DFT results

formula	space group	system	experiment	method	remark	result
ordered Cd0.375Zn0.625Te	No. 160	-	-	MS-PBEl	-	hole effective mass (harmonic mean over directions) 0.265 mₑ
Hg3BeS4	No. 38	-	-	r2SCAN	-	hole effective mass (harmonic mean over directions) 0.215 mₑ
Sr2HFBr2	No. 115	-	-	r2SCAN	-	hole effective mass (harmonic mean over directions) 1.414 mₑ
K2BaMnV2O8	No. 164	+1% isotropic strain within the (11-20) plane	-	EV93	doubtful	hole effective mass (harmonic mean over directions) 8.584 mₑ
anatase TiO2	-	under +2.25% shear between [001] and [100]	unstrained TiO2 (anatase, I41/amd): hole mass 0.8 m_e	BLYP	-	hole effective mass (harmonic mean over directions) 1.521 mₑ; energy relative to the unstrained structure 1.021 meV/atom; stress in shear 1.065 GPa
Na2AlScTe4	No. 10	-	-	mBEEF	-	hole effective mass (harmonic mean over directions) 0.337 mₑ
NaVBr6	No. 216	-	-	r2SCAN	doubtful	hole effective mass (harmonic mean over directions) 1.105 mₑ
C6H6F8O6	No. 15	-	-	LDA	-	hole effective mass (harmonic mean over directions) 2.247 mₑ